Computed values

Sb2B2P3As (P3m1), on the lattice of Al2B2P3As by LDA => density of states within about 0.2 eV of the Fermi energy 0.315 states/eV per atom
Ir3Pt4Cu (P4/mmm, No. 123) by GGA-PBEsol => density of states within about 0.2 eV of the Fermi energy 1.335 states/eV per atom, Voigt–Reuss–Hill shear modulus 120.1 GPa, E_VRH 317.6 GPa, c11 465.5 GPa, c12 206.0 GPa, c13 241.4 GPa
VCrIr6 (P4/mmm, No. 123) by HSE06 => density of states within about 0.2 eV of the Fermi energy 0.469 states/eV per atom, spin polarization near E_F 39.74 %, maximum atom-resolved spin moment 2.803 Bohr magnetons
Ti2N2Te (P-3m1, No. 164) by GGA-PBEsol => density of states within about 0.2 eV of the Fermi energy 0.317 states/eV per atom, Voigt–Reuss–Hill shear modulus 63.82 GPa, E_VRH 165.1 GPa, c11 250.8 GPa, c12 154.3 GPa, c13 63.45 GPa
ZrSeTe (C2/m, No. 12) by TPSS => density of states within about 0.2 eV of the Fermi energy 0.133 states/eV per atom
Co3Ni (Pm-3m), at 8 GPa by GGA-PBEsol => density of states within about 0.2 eV of the Fermi energy 1.056 states/eV per atom, average v_F 2.953 10⁵ m/s, spin polarization near E_F -71.45 %, maximum atom-resolved spin moment 1.622 Bohr magnetons, enthalpy with the P-6m2 phase taken as zero 9.63 meV/atom
Cd2GeO4 (I4/mmm), on the lattice of Pb2GeO4 by WC => density of states within about 0.2 eV of the Fermi energy 0.106 states/eV per atom
Sc2InSe (R-3m, No. 166) by GGA-PBEsol => density of states within about 0.2 eV of the Fermi energy 0.548 states/eV per atom, average v_F 3.863 10⁵ m/s, Voigt–Reuss–Hill shear modulus 38.37 GPa, E_VRH 98.50 GPa, c11 124.4 GPa, c12 36.11 GPa
Ti5Fe4Au (P4/mmm) by HSE06 => density of states within about 0.2 eV of the Fermi energy 0.372 states/eV per atom
Ni3Te4 (C2/m, No. 12) by LDA => density of states within about 0.2 eV of the Fermi energy 0.568 states/eV per atom
ordered Mg0.25Zn0.75Pt (I4/mmm, No. 139), under biaxial strain of -1.2% in the (100) plane by r²SCAN => density of states within about 0.2 eV of the Fermi energy 0.206 states/eV per atom, ΔE vs. the undeformed cell 3.270 meV/atom, ⟨σ_∥⟩ (tension positive) -3.041 GPa
Ti2RuGe2 (P4/mbm) by LDA (VWN) => density of states within about 0.2 eV of the Fermi energy 0.625 states/eV per atom